First-principles data

When tetragonal YBi2O4Br [P4/mmm] is calculated with DFT (PBE), the calculated smallest direct gap is 1.741 eV.
We ran DFT (PBEsol) on cubic Ba2AlTaO6 [Fm-3m] and found that its static dielectric constant is 23.
We ran DFT (PBEsol) on AlInGa2O6 [R3] (on the lattice of ScInGa2O6) and found that its mean distance to the nearest neighbour is 1.983 Å and its mean distance from the Al site to its 6 nearest neighbours is 1.974 Å.
We ran DFT (PBE) on rhombohedral Pb4S3Se [R-3m] and found that its lattice constant a is 4.284 Å, its lattice constant c is 41.98 Å, its density is 7.494 g/cm³, its mean distance to the nearest neighbour is 3.020 Å, its shortest distance from S to its first shell of neighbours is 3.009 Å and its longest distance from S to its first shell of neighbours is 3.012 Å.